Simulation summary

| Crystal | Space group | Case | Method | Remark | Result |
|---|---|---|---|---|---|
| bare hexagonal La2O3(0001) | - | surface O atom (bonded to 4 La; 1.0 Å below the adsorbate-free surface's top heavy atom) beside the adsorbed product of the step Hf(NMe2)4 → Hf(NMe2)3* + NMe2*, coverage 0.83 per nm² | r²SCAN+rVV10 | the product may have lower forms | shortest O–La bond 2.31 Å; maximum O–La bond length 2.55 Å |
| H₂O adsorbed on the Si-terminated CoSi₂(111) surface | - | - | rev-vdW-DF2 | - | smallest bond length between O of the adsorbate and Si of the surface 2.11 Å; O–H bond length in the adsorbate 0.98 Å |
| reaction Al(CH3CH(CH3)O)(N(CH3)2)* → Al(CH3CH(CH3)O)* + N(CH3)2* on Al-terminated γ-TiAl(110) | - | - | harmonic transition-state theory on r²SCAN+rVV10//rev-vdW-DF2 | the same calculation in rev-vdW-DF2 missed its lab check on barriers; the slab's lower magnetic state isn't used | base-10 logarithm of the forward reaction rate constant in s⁻¹ at 200 °C 1.7; base-10 logarithm of the forward reaction rate constant in s⁻¹ at 300 °C 3.9; base-10 logarithm of the forward reaction rate constant in s⁻¹ at 400 °C 5.4; log10 k_b (s⁻¹ per site, unit coverages) at 300 °C 8.5 |
| Σ37 (610)[001] symmetric tilt grain boundary in fcc Au | - | - | r2SCAN | a lower structure may exist | nearest-neighbor Au-Au distance 2.73 Å |
| diamond cubic elemental silicon | Fd-3m, #227 | Br_Si, charge state +1, free-carrier scattering neglected, defect concentration 1 × 10²⁰ cm⁻³ | PBEsol (partly with r²SCAN force constants) + T-matrix and Boltzmann transport | the same calculation in r2SCAN missed its lab check on dopants that give free carriers; rough, as its electronic state depends on the k-points | κ_L (300 K, defect mass perturbation only) 82.3 W m⁻¹ K⁻¹; κ_lat at 300 K with the defect modeled as a pure force-constant perturbation 60.9 W m⁻¹ K⁻¹ |
| CoSi | P213 | interstitial Co | r2SCAN | not checked against measurements | effective E_f of the defect in stoichiometric material at 300 °C 4.47 eV |
| the reaction Rh(CH2CHCH2)3* + H* → Rh(CH2CHCH2)2* + CH3CHCH2* on Al/Rh-terminated RhAl(110) | - | - | RPBE//rev-vdW-DF2 | the saddle is only one stage's, and another may be higher; DFT didn't follow the whole path | E_TS − E_IS, with the reactants adsorbed separately as the initial state 0.44 eV |
| the gas-phase reaction cyclo[CH2CH2CH2CH2CH2CH2] → cyclo[CH2CH2CH2CH2CHCH] + H2 | - | - | transition-state theory on r²SCAN-D4//ωB97M-V with Lindemann falloff | the same calculation in ωB97M-V missed its lab check on main-group rates | lg(k/s⁻¹) at 300 °C in 100 Pa of N₂ -29.5 |
| monolayer WS₂ with an adsorbed Pt_3 cluster | - | most stable 3D or vertical isomer | r²SCAN+rVV10 | - | shortest intracluster Pt–Pt distance 2.44 Å; shortest adsorbate–S(surface) distance 2.22 Å; Q_Bader of the cluster 0.00 e; cluster-projected net spin moment, Hirshfeld scheme 0.0 μ_B; cluster–substrate binding energy excluding the relaxation of the detached cluster (positive = bound) 3.31 eV |
| argon–gallium neutral-atom pair in isolation | - | b = 0 trajectory on the lowest electronic state found, as a function of relative translational energy | scalar-relativistic r²SCAN | not checked against measurements | apsis of the collision at 1000 eV 0.513 Å; apsis of the collision at 3000 eV 0.3408 Å |
| amorphous WO₃, OH coverage 4.1 nm⁻² (native WOx model) | - | reaction O-H* + Mo(C6H6)2 → O-Mo(C6H6)(C6H6·H)*, 1.46 nm² periodic slab model | rev-vdW-DF2//r²SCAN+rVV10 | r2SCAN+rVV10 missed its lab check on barriers; a lower path may exist; a spin crossing wasn't calculated; an electron probably moves on adsorption; may be too low, as electrons probably enter the slab's coarsely sampled conduction band; one patch of a glass that a learned potential made; the adsorbed molecule is an ion; the path was followed in a higher electronic state | energy barrier with respect to the adsorbed state 1.16 eV |
| copper dialuminide | I4/mcm, #140 | pair of carbon and oxygen interstitials, θ structure, 96-site supercell, solute spacing 4.61 Å, coordination shells sharing no host atom, 4 Al around C, 4 Al around O | RPBE on rescaled r²SCAN geometries | not checked against measurements | E_bind (> 0 attractive, < 0 repulsive) -0.057 eV |
| gaseous CFClBr2 | - | name: dibromochlorofluoromethane | binary-encounter-Bethe (BEB) theory on Hartree-Fock orbitals with an ωB97M-V threshold | not checked against measurements | total electron-impact ionization cross section at 100 eV 12.2 Å²; total electron-impact ionization cross section at 200 eV 9.65 Å²; total electron-impact ionization cross section at 500 eV 5.66 Å²; total electron-impact ionization cross section at 1000 eV 3.43 Å² |
| oxygen interstitial (O_i) in amorphous In-Zn oxide with In:Zn = 1:1 | - | O_a–O_b peroxo species when q = 0, r(O_a–Zn) = 2.12 Å, r(O_a–In) = 2.19 Å, r(O_b–In) = 2.25, 2.34, 2.55 Å | DD-PBE0 | a learned potential made the glass; not checked against measurements, and a related check on crystals missed; one site in one model; includes a lasting rearrangement of the glass | (2-/0) level's depth below the conduction band minimum 0.67 eV; (2-/0) level relative to the valence band maximum 1.93 eV |
| the gas-phase reaction Nb(NtBu)(NMe2)3 → Nb(NtBu)H(NMe2)2 + MeN=CH2 | - | - | PBE0-D3(BJ) | - | size of the imaginary frequency along the reaction coordinate at the transition state 129 cm-1; internuclear distance of the partially broken C-H bond in the activated complex 2.137 Å; internuclear distance of the partially broken Nb-N bond in the activated complex 2.465 Å; d(Nb-H) of the forming bond in the transition state 1.869 Å |
| CH₃O on (010)-oriented ScSi with a mixed Sc/Si terminating layer (crystal axes chosen so that c < a < b) | - | - | rev-vdW-DF2 | this method missed its lab check | formation energy relative to CH₄(g), H₂O(g) and H₂(g) -0.69 eV |